Calculated properties

| Crystal | Symmetry | Theory | Result |
|---|---|---|---|
| cubic Al2V3N | #213 | r²SCAN | ε_2^inter(0.5 eV) 75; ε_2^inter(0.75 eV) 61; ε_2^inter(1 eV) 43; ε_2^inter(1.25 eV) 36; ε_2^inter(1.5 eV) 24; ε_2^inter(2 eV) 17 |
| hexagonal MoNb2B6 | #191 | r²SCAN | ε_2^inter(3 eV) 7.6; ε_2^inter(5 eV) 9.3 |
| tetragonal AlGa2AgSr | #119 | r²SCAN | ε_2^inter(3 eV) 13; ε_2^inter(5 eV) 5.2 |
| tetragonal Pt2PdTi | #123 | r²SCAN | ε_2^inter(0.5 eV) 12; ε_2^inter(0.75 eV) 17; ε_2^inter(1 eV) 35; ε_2^inter(1.25 eV) 39; ε_2^inter(1.5 eV) 35; ε_2^inter(2 eV) 44 |
| orthorhombic AuPt3Th4 | #44 | r²SCAN | ε_2^inter(3 eV) 8.3; ε_2^inter(5 eV) 9.9 |
| CaAgZn11 | C2/m | r²SCAN | ε_2^inter(3 eV) 11; ε_2^inter(5 eV) 3.5 |
| rhombohedral Sc2SbP | #166 | r²SCAN | ε_2^inter(0.5 eV) 10; ε_2^inter(0.75 eV) 12; ε_2^inter(1 eV) 12; ε_2^inter(1.25 eV) 14; ε_2^inter(1.5 eV) 14; ε_2^inter(2 eV) 11 |
| tetragonal Al9Ir2La | #141 | r²SCAN | ε_2^inter(0.5 eV) 85; ε_2^inter(0.75 eV) 51; ε_2^inter(1 eV) 39; ε_2^inter(1.25 eV) 33; ε_2^inter(1.5 eV) 27; ε_2^inter(2 eV) 26 |
| rhombohedral Ag2MgBa | #160 | r²SCAN | ε_2^inter(3 eV) 4.4; ε_2^inter(5 eV) 3.9 |
| Sr2Pt3ZnSn4 | P-4m2 | r²SCAN | ε_2^inter(3 eV) 5.7; ε_2^inter(5 eV) 7.1 |
| monoclinic Al2Cu2Ni3 | #12 | r²SCAN | ε_2^inter(0.5 eV) 72; ε_2^inter(0.75 eV) 41; ε_2^inter(1 eV) 35; ε_2^inter(1.25 eV) 30; ε_2^inter(1.5 eV) 23; ε_2^inter(2 eV) 15 |
| Ni3RhB2 | C2/m | r²SCAN | ε_2^inter(0.5 eV) 68; ε_2^inter(0.75 eV) 46; ε_2^inter(1 eV) 35; ε_2^inter(1.25 eV) 24; ε_2^inter(1.5 eV) 21; ε_2^inter(2 eV) 18 |
| cubic Fe5Mo | #216 | r²SCAN | ε_2^inter(0.5 eV) 76; ε_2^inter(0.75 eV) 61; ε_2^inter(1 eV) 38; ε_2^inter(1.25 eV) 28; ε_2^inter(1.5 eV) 37; ε_2^inter(2 eV) 30 |
| cubic AlRuNiHf | #216 | r²SCAN | ε_2^inter(3 eV) 17; ε_2^inter(5 eV) 17 |
| tetragonal Co2HfMg | #123 | r²SCAN | ε_2^inter(0.5 eV) 13; ε_2^inter(0.75 eV) 12; ε_2^inter(1 eV) 15; ε_2^inter(1.25 eV) 20; ε_2^inter(1.5 eV) 26; ε_2^inter(2 eV) 24 |
| tetragonal Pd2La2Te | #127 | r2SCAN+rVV10 | ε_2^inter(0.5 eV) 23; ε_2^inter(0.75 eV) 25; ε_2^inter(1 eV) 30; ε_2^inter(1.25 eV) 37; ε_2^inter(1.5 eV) 18; ε_2^inter(2 eV) 16 |
| VRh2Zn | Fm-3m | r²SCAN | ε_2^inter(3 eV) 29; ε_2^inter(5 eV) 8.0 |
| monoclinic Au3Pd4Ta | #12 | r²SCAN | ε_2^inter(3 eV) 17; ε_2^inter(5 eV) 7.0 |
| orthorhombic CuLaBaSi3 | #69 | r²SCAN | ε_2^inter(3 eV) 15; ε_2^inter(5 eV) 8.5 |
| YRhCuSi2 | I-4m2 | r²SCAN | ε_2^inter(3 eV) 9.1; ε_2^inter(5 eV) 7.2 |
| monoclinic Y5SeS5 | #12 | r²SCAN | ε_2^inter(3 eV) 0.57; ε_2^inter(5 eV) 5.6 |
| Pd3B | Imm2 | r²SCAN | ε_2^inter(0.5 eV) 42; ε_2^inter(0.75 eV) 46; ε_2^inter(1 eV) 43; ε_2^inter(1.25 eV) 29; ε_2^inter(1.5 eV) 26; ε_2^inter(2 eV) 17 |
| hexagonal SnZnPr | #194 | r²SCAN | ε_2^inter(3 eV) 15; ε_2^inter(5 eV) 8.5 |
| orthorhombic Sn7CoLa3 | #38 | r²SCAN | ε_2^inter(3 eV) 15; ε_2^inter(5 eV) 7.9 |